Calculated properties

Crystal, Space group, Case, Method, Remark, Result
model of the nitrided Si(001)–SiO₂ interface, -, N atom (bonded to 3 Si at 1.73 to 1.75 Å; 2.7 Å from the defect's centre; 0.3 Å into the amorphous SiO2 from the interface) at a regular Si-Si bond with added O (charge 0; 1.1 Å into the Si from the interface) in a stack, HSE06 hybrid DFT, one small model of the interface, IAO partial charge on N in the ground state -1.12 e
β-Si₃N₄(0001) surface terminated with 6.0 NH₂ and 6.0 NH per nm², -, "band of the C-C stretch of CH3 bonded to C (mixed with the rock of CH3 bonded to C; skeletal bend at C bonded to three C and N; the highest in wavenumber of 3 such; 4 modes per cell) at the reacting site after the step N-H* + Mo(NtBu)2(NMe2)2 → N-Mo(NtBu)2(NMe2)* + HNMe2, in-plane cell area of 1.5 nm²", rev-vdW-DF2, the product may have lower forms, mean internuclear distance r of the bonds taking part in the stretch 1.539 Å
RhF₆ adsorbed on Rh(111) already carrying 9.9 F adatoms per square nanometre, -, in-plane cell area 1.01 nm², rev-vdW-DF2, -, shortest F–Rh bond length between adsorbate and surface 2.05 Å; maximum Rh-F bond length within the adsorbate 2.00 Å
"AlN (wurtzite), Mg content 16.7% and Sn content 16.7% of cation sites", -, "no applied stress, one quasirandom Al₃₂Mg₈Sn₈N₄₈ supercell, single-domain homogeneous reversal by way of the h-BN-type structure", r2SCAN+rVV10, not checked against measurements, "polarisation switching barrier 221.3 meV per formula unit; energy of the polarization-reversed state with respect to the starting state, for a fixed dopant arrangement -6.7 meV per formula unit; ferroelectric polarization P_s along c, half of the total reversal 2P_s 126.6 μC/cm2"
"hydroxylated monoclinic HfO2(-111), with 2.3 terminal OH, 2.3 bridging OH and 2.3 H2O per nm²", -, "C atom (in C9H17N2Zr; bonded to H, 2 C and Zr; one of 5 alike) of the adsorbed product of the step O-H* + ZrCp(NMe2)3 → O-Zr(C5H5)(NMe2)2* + HNMe2, coverage 0.76 per nm²", HSE06 ΔSCF on r2SCAN+rVV10 geometries, not checked against measurements; the product may have lower forms, "core-level C 1s binding-energy shift relative to C bonded to H, 2 C and Zr in gaseous ZrCp(NMe2)3 -0.49 eV"
reaction ZrCp2Cl* → ZrCpCl* + (Cp)* on Al-terminated D023-ZrAl3(110), -, -, harmonic transition-state theory on RPBE//rev-vdW-DF2, "the barrier may be far too high, as the path may not begin at the reactant's lowest pose", "lg(k_fwd/s⁻¹) at 200 °C 3.1; lg(k_fwd/s⁻¹) at 300 °C 4.9; lg(k_fwd/s⁻¹) at 400 °C 6.1; log10 of the site-normalized backward rate constant in s⁻¹ at unit coverages, 300 °C 2.1"
indium(III) phosphide (InP), "F-43m, no. 216", "periodically ordered alloy containing 1 Sn_In per 8 In lattice sites, neutral In₇SnP₈ supercell, space group F-43m, (111)[11-2] shear, all other stress components relaxed", HSE06 on r2SCAN geometries, "not checked against measurements; a rough estimate, from a coarse k-mesh; another distortion may set in much earlier; earlier instabilities weren't tested", theoretical shear strength estimated at the r2SCAN peak-stress strain 3.98 GPa
a-In-Zn-O (cation ratio In:Zn = 5:1), -, "O atom (neighbours In at 2.07 Å (which has 6 O), In at 2.07 Å (6 O), In at 2.15 Å (6 O)), no defects, quench #2, broadening = 1 eV, energy calibrated to expt. ZnO peak", LAK with a full core hole on r2SCAN geometries, not checked against measurements; a learned potential made the glass, cross section at the 1st of 4 maxima in the O K-edge NEXAFS spectrum 1.20 Mb; O K-edge absorption cross section at the 2nd of 4 peaks 0.62 Mb; O K-edge XANES peak cross-section (peak 3 of 4) 0.50 Mb; photoabsorption cross-section σ at O K-edge peak 4 of 4 0.38 Mb
amorphous oxide with a metal composition of In:Ga:Zn = 3:1:2, -, "In atom (bonded to 7 O; to 5 O without the defect; 2.85 Å from the defect) at interstitial H (charge +1; as a hydroxyl; nearest metals Zn at 2.5 Å, In at 2.5 Å, In at 2.8 Å, In at 2.9 Å and Ga at 2.9 Å)", HSE06 on r2SCAN geometries, "such values missed their lab check, which had only other elements; a learned potential made the glass", nuclear quadrupole interaction constant C_Q(¹¹⁵In) -493 MHz
monoclinic ZrO2, P21/c, "F on O's site next to Ti on Zr's site, charge -1, spin 1, on the O site with 3 Zr at a mean 2.09 Å, about C1 symmetry, nucleus: O with 3 Zr at 2.11 to 2.22 Å and 1 Ti at 2.18 Å, 2.18 Å from the atom with the most spin", HSE06 hybrid DFT, -, oxygen-17 hyperfine interaction tensor eigenvalue closest to zero -1.34 MHz; ¹⁷O A-tensor eigenvalue of intermediate magnitude 2.17 MHz; oxygen-17 hyperfine interaction tensor eigenvalue farthest from zero 4.22 MHz; core spin-polarisation contribution to A_iso(¹⁷O) 0.57 MHz
Al(CH₃CH(CH₂)CH₃)2Cl* decomposition to Al(CH₃CH(CH₂)CH₃)Cl* and CH₃CH(CH₂)CH₃* on the Al-terminated (100) surface of NiAl, -, -, r2SCAN+rVV10//rev-vdW-DF2, this method puts whole depositions too far uphill, "energy change of the surface reaction, each species adsorbed on its own -0.49 eV"
[Rh(H₂O)₆]³⁺(aq) + C₂H₈N₂(aq) ⇌ [Rh(C₂H₈N₂)(H₂O)₄]³⁺(aq) + 2 H₂O, -, "ligand, in any protonation state: ethylenediamine", r2SCAN-D4/SMD//B3LYP-D4 with no outer waters, the same calculation in ωB97M-V/SMD missed its lab check; the method's mean absolute error on like measurements is 10.1 log units, log stability constant (log₁₀ K) at 25 °C 33.8
Ta2N, P-31m, "Zn on Ta's site, rich limits set by the pure elements or spontaneous vacancies, ignoring other compounds", r2SCAN meta-GGA, not checked against measurements, "solution energy of Zn under Ta-rich conditions, relative to bulk Zn 2.30 eV; solution energy of Zn under N-rich conditions, relative to bulk Zn 0.76 eV"
a-In-Ga-O (cation ratio In:Ga = 2:1), -, "O atom (bonded to 2 In and 1 Ga; 3.12 Å from the defect) at interstitial H (charge -1; as H on metal; nearest metals In at 1.9 Å, In at 2.3 Å, Ga at 3.0 Å, Ga at 3.1 Å and In at 3.2 Å)", r2SCAN meta-GGA, "not checked against measurements; a learned potential made the glass; usually not the lowest form at this charge; without the cell's charged background, about 0.2 eV higher per unit of positive charge; with the core hole its sign may differ", "initial-state chemical shift of the O 1s binding energy from its mean in the defect-free film -0.47 eV; initial-state contribution to the O 1s binding energy shift, referenced to the same atom with no defect present -0.05 eV"
"RuCp2 adsorbed on Ge(111), with one H on each top Ge atom", -, "adsorbed without dissociation, 0.80/nm²", r2SCAN+rVV10, -, "total Bader charge summed over the adsorbate atoms, net of nuclear charge 0.00 e; adsorption-induced vacuum level shift -0.22 eV"
transition state in the aqueous cleavage of the Si-Cl bond of Si(SiH3)3-Cl (a cluster model of silicon after a halogen's etch) by acid hydrolysis with H3O⁺, -, "no further explicit waters, etchant at 1 mol/L, direct path with no adduct; at this point: Si-O forms, Si-Cl breaks and H transfer", ωB97M-V/SMD//B3LYP-D4, -, Wiberg bond index of the Si–Cl bond to the leaving group 0.17; IAO charge on the central Si atom 0.31 e; IAO charge on the leaving Cl -0.36 e; Wiberg bond order of the Si–O bond being formed 0.11
V_O with added S near the a-HfO₂/a-In₂O₃ interface, -, at a depth of 2.4 Å in amorphous In₂O₃ from interface 1, HSE06 hybrid DFT, one site in one model; shallow levels aren't counted; the passivant doesn't stay bonded at the defect; a nearby site is lower; a lower state of another sort isn't counted; includes a wider rearrangement of the stack; a more oxidized form may be more stable, Fermi-level-independent charge state in the band gap of amorphous In₂O₃ 6 e
gaseous ZnFCl, -, name: chlorofluorozinc, binary-encounter-Bethe (BEB) theory on G0W0 levels//ωB97X-D3(BJ), not checked against measurements, electron kinetic energy at the ionisation cross-section peak (E_peak) 95 eV
amorphous TiSi₂O₆ network, -, one Cl2 molecule, r2SCAN on r2SCAN+rVV10 geometries, "not checked against measurements; a learned potential made the glass; for the intact gas, which may also react with the glass; in some cells counted from a lower form of the glass, or a lower path may be missing", "activation energy for permeation, from the gas phase to the top of the easiest path through the glass (median of 5 cells) 2.28 eV; diffusion energy barrier ΔE_diff (top of the easiest pathway through the glass, with the lowest-energy site as zero), median value for 5 cells 2.38 eV"
"2H-MoSe₂:Cl (P63/mmc, 6.25% Se-site substitution, [Cl] = 2.0×10²¹ cm⁻³)", -, "bulk, supercell with neutral dopants, fixed undoped r2SCAN+rVV10 lattice, Wyckoff site symmetry 3m, spin-orbit coupling omitted", HSE06 on r2SCAN+rVV10 geometries, not checked against measurements, calculated band gap of the pristine host 1.388 eV
reaction Pt(CH2)(CH3)(cod)* → Pt(CH3)(cod)* + CH2* on Pt(111), -, "cod: 1,5-cyclooctadiene", r2SCAN+rVV10//rev-vdW-DF2, "the same calculation in rev-vdW-DF2 missed its lab check; an adsorbate's ring lies on the surface, and has nearly left its metal", activation barrier relative to the adsorbed reactant 0.50 eV
the reaction CH3OH* → CH2OH* + H* on Ru(10-15) precovered with 0.6 cymene per nm², -, "1.69 nm² cell, cymene: p-cymene", RPBE//rev-vdW-DF2, not checked against measurements; the search may have missed a lower arrangement of the layer, "energy change of the surface reaction, each species adsorbed on its own -0.30 eV"
OH-terminated α-cristobalite SiO₂(101) with 4.9 single Si-OH groups per nm², -, "band of the Si-O stretch of OH bonded to Si (mixed with the bend of OH bonded to Si; motion of the slab's own bonds; the lower in wavenumber of 2 such; one mode per cell) at the reacting site after the step O-SiMe3* + BCl3 → O-BCl2* + SiMe3Cl (earlier: SiMe3(NMe2) binds at O-H and loses NMe2 as HNMe2), in-plane cell area of 1.6 nm²", r2SCAN+rVV10, the product may have lower forms, mean internuclear distance r of the bonds taking part in the stretch 1.631 Å; Cartesian spring constant between the bonded atoms along the internuclear axis 26.1 eV/Å²; relative weight of the specified vibration in the band 45 %
intermediate in the homogeneous gas-phase conversion of W(OH)₃Br₂ and H₂O into W(OH)₄Br and HBr via protolysis, -, "doublet, whose only reacting bonds are the old H-O and the new W-O", ωB97X-D3(BJ), -, W–Br distance (bond broken in the reaction) 3.95 Å; Mayer bond order for the tungsten–bromine bond that undergoes cleavage in the reaction 0.07; H–O distance (bond broken in the reaction) 1.04 Å; Mayer bond order for the hydrogen–oxygen bond that undergoes cleavage in the reaction 0.76; distance between the W and O atoms that become bonded in the reaction 2.16 Å; W-O MBO (bond formed on reaction) 0.47
intermediate of the gas-phase ligand exchange Ni(CH2CHCH2)Cp + Al(C2H5)3 → Ni(C2H5)Cp + Al(CH2CHCH2)(C2H5)2, -, "S = 0, new bonds formed and old bonds not yet broken", ωB97X-D3(BJ), -, Ni–C distance (bond broken in the reaction) 2.04 Å; Mayer bond order for the nickel–carbon bond that undergoes cleavage in the reaction 1.15; Al–C distance (bond broken in the reaction) 2.33 Å; Mayer bond order for the aluminum–carbon bond that undergoes cleavage in the reaction 0.27; distance between the Ni and C atoms that become bonded in the reaction 1.99 Å; Ni-C MBO (bond formed on reaction) 0.77
wurtzite aluminum nitride, -, "substitutional W impurity at the Al site, charge +1, spin 1, about C3v symmetry, nucleus: Al with 4 N at 1.87 to 1.90 Å, 3.19 Å from the atom with the most spin, mean of 6 alike", DD-PBE0 on HSE06 geometries, the isotropic part lacks core polarization, ²⁷Al isotropic hyperfine coupling constant 10.0 MHz; ²⁷Al anisotropic hyperfine constant b (A∥ = a + 2b) 0.98 MHz
zinc blende Si₀.₅Ge₀.₅, -, "B–F complex (B_Si–Fᵢ), an ordered alloy, charge -1, spin 1/2, about C3v symmetry, nucleus: Si with 4 Ge at 2.39 to 2.40 Å, 5.55 Å from the atom with the most spin, mean of 3 alike", DD-PBE0 on HSE06 geometries, this charge is never the stable one; probably depends on the cell's size, ∫(ρ↑ − ρ↓) dV over the atom's Voronoi cell 0.024 electrons
product complex of the gas-phase reaction Hf(N(CH3)2)3Cp + SiH(NH2)3 → HfH(N(CH3)2)3 + Si(NH2)3(cyclo[CHCHCHCHCH]), -, singlet; second reactant: a molecular model of a hydride on nitride; surface modeled: silicon nitride, ωB97X-D3(BJ), -, Mayer bond order for the additional inter-reactant N-Si bond 0.73; total Hirshfeld charge of the reactant 1 fragment -0.03 e
reaction Pt(CH3)3(Cp)* → Pt(CH3)2(Cp)* + CH3* on Si-terminated PtSi(011) (axes b < a < c) precovered with 17.7 Pt per nm², -, in-plane cell area 1.58 nm², rev-vdW-DF2, "this method missed its lab check on clean surfaces' barriers; the barrier may be far too high, as the path may not begin at the reactant's lowest pose; it binds differently on the clean surface", "ΔΔE_TS (covered − clean, each vs. gas phase) -0.54 eV"
a-In-Zn-O (cation ratio In:Zn = 2:1), -, "O atom (bonded to 1 In and 2 Zn at 1.88 to 2.05 Å), pristine structure from quench run 8", r2SCAN with semicore states, such values missed their lab check; a learned potential made the glass, ¹⁷O quadrupolar coupling constant C_Q 4.70 MHz
gaseous PdCl2(tmeda), -, name: dichloro(tetramethylethylenediamine)palladium, ωB97M-V//ωB97X-D3(BJ), -, "Cl 3p character of the orbital vacated on vertical ionization 61 %; Pd 4d character of the orbital vacated on vertical ionization 37 %; r_rms (ionized orbital, vertical ionization) 1.9 Å"
"Br-covered (5.1 per nm²) rearranged C54-TiSi₂(001), starting from the bare surface", -, "reaction Br(g) → Br(surface), surface area of 1.57 nm² per cell", r2SCAN+rVV10, "not checked against measurements; a rebuilt layer, which a real surface needn't reach", "coverage-averaged reaction energy, 0 → this coverage -3.66 eV"